Computed values

When YNi2Si2 (P4/nmm) (partner: Mg(0001)) is calculated with r2SCAN+rVV10, the adhesion energy per unit area on Mg(0001) calculated with r2SCAN+rVV10 is 2.59 J/m² and the ratio of work of adhesion to work of cohesion for the interface with Mg(0001) (DFT, r2SCAN+rVV10) is 1.83.
When MgZr3N (No. 156) is calculated with r2SCAN+rVV10, the adhesion energy per unit area on Mg(0001) calculated with r2SCAN+rVV10 is 2.79 J/m² and the ratio of work of adhesion to work of cohesion for the interface with Mg(0001) (DFT, r2SCAN+rVV10) is 1.97.